DFT results

Within DD-PBE0 on HSE06 geometries, the point defect La_{Hf} in m-HfO2 (charge +2, spin 3/2, about C1 symmetry, nucleus: O with 3 Hf at 2.09 to 2.24 Å and 1 O at 2.31 Å, 8.01 Å from the atom with the most spin) (remark: a lower, rearranged state exists) is found to have an isotropic ¹⁷O HFCC of -16.9 MHz, an axial component of the ¹⁷O hyperfine tensor, (A∥ − A_iso)/2 of -22.0 MHz, an e²qQ/h for ¹⁷O of -6.73 MHz and a net spin within the atom's Voronoi cell of 0.413 electrons.
The H_{i}-B_{Si} complex in hafnon (HfSiO4) (charge -1, spin 1/2, about C1 symmetry, nucleus: O with 1 Si at 1.65 Å and 2 Hf at 2.08 to 2.26 Å, 2.81 Å from the atom with the most spin) was studied in r²SCAN on HSE06 geometries (remark: this charge is never the stable one; in a test radical the isotropic part was over 25% off the all-electron value), where its isotropic ¹⁷O HFCC equals -46.8 MHz and its axial component of the ¹⁷O hyperfine tensor, (A∥ − A_iso)/2 equals -7.17 MHz.
Na on Al's site in alpha-Al2O3 [R-3c] (charge 0, spin 1, about C1 symmetry, nucleus: O with 4 Al at 1.84 to 2.05 Å, 2.77 Å from the atom with the most spin) was studied in r²SCAN on HSE06 geometries (remark: in a test radical the isotropic part was over 25% off the all-electron value), where its isotropic ¹⁷O HFCC equals -2.23 MHz and its axial component of the ¹⁷O hyperfine tensor, (A∥ − A_iso)/2 equals -2.19 MHz.
Within r²SCAN on HSE06 geometries, the Cu_{i}-C_{O} complex in alpha-quartz SiO2 (charge +2, spin 1/2, about C1 symmetry, nucleus: O with 2 Si at 1.60 to 1.61 Å, 2.67 Å from the atom with the most spin) (remark: may be spin-contaminated; in a test radical the isotropic part was over 25% off the all-electron value) is found to have an isotropic ¹⁷O HFCC of -25.3 MHz and an axial component of the ¹⁷O hyperfine tensor, (A∥ − A_iso)/2 of -5.43 MHz.
Within DFT-HSE06, N on O's site next to Ti on Hf's site in HfZrO4 [Pc] (polar orthorhombic phase, Hf and Zr in alternate (001) planes, charge 0, spin 1/2, on the O site with 2 Hf and 1 Zr at a mean 2.11 Å, about C1 symmetry, nucleus: O with 2 Zr at 2.03 to 2.15 Å and 1 Hf at 2.14 Å, 2.88 Å from the atom with the most spin) (remark: this charge is never the stable one) is found to have an isotropic ¹⁷O HFCC of -6.82 MHz, an axial component of the ¹⁷O hyperfine tensor, (A∥ − A_iso)/2 of -3.07 MHz, an e²qQ/h for ¹⁷O of 1.88 MHz, a nuclear quadrupole coupling asymmetry η of 0.83, a net spin within the atom's Voronoi cell of 0.017 electrons and a s contribution to the site's PAW-sphere spin magnetisation of 0.001 electrons.
The Nb_{Zr}-La_{Zr} complex in baddeleyite (ZrO2) (charge -1, spin 1/2, about C1 symmetry, nucleus: O with 1 Nb at 1.98 Å, 1 Zr at 2.01 Å and 1 La at 2.27 Å, 1.98 Å from the atom with the most spin) was studied in DFT-HSE06, where its isotropic ¹⁷O HFCC equals 2.24 MHz, its axial component of the ¹⁷O hyperfine tensor, (A∥ − A_iso)/2 equals -1.84 MHz, its e²qQ/h for ¹⁷O equals 2.15 MHz, its nuclear quadrupole coupling asymmetry η equals 0.63, its net spin within the atom's Voronoi cell equals 0.010 electrons and its PAW-sphere p spin population of the atom equals -0.005 electrons.
Within PBEsol on HSE06 geometries, the V_{Ga}-Sn_{Ga} complex in beta-Ga2O3 (charge 0, spin 1, on the Ga site with 4 O at a mean 1.84 Å and the Ga site with 4 O at a mean 1.84 Å, about C2h symmetry, nucleus: O with 2 Ga at 1.98 Å, with the most spin, mean of 2 alike) is found to have an isotropic ¹⁷O HFCC of -13.2 MHz, an axial component of the ¹⁷O hyperfine tensor, (A∥ − A_iso)/2 of -57.2 MHz, an e²qQ/h for ¹⁷O of -11.6 MHz and a net spin within the atom's Voronoi cell of 0.796 electrons.
Within DFT-HSE06, the Y_{Ge}-N_{O} complex in hexagonal GeO2 (charge +1, spin 1/2, about C1 symmetry, nucleus: O with 1 Ge at 1.70 Å and 1 Y at 2.05 Å, 3.3 Å from the atom with the most spin) (remark: a lower, rearranged state exists) is found to have an isotropic ¹⁷O HFCC of -0.84 MHz, an axial component of the ¹⁷O hyperfine tensor, (A∥ − A_iso)/2 of -1.60 MHz, an e²qQ/h for ¹⁷O of -5.90 MHz, a nuclear quadrupole coupling asymmetry η of 0.07, a net spin within the atom's Voronoi cell of 0.009 electrons and a PAW-sphere p spin population of the atom of 0.007 electrons.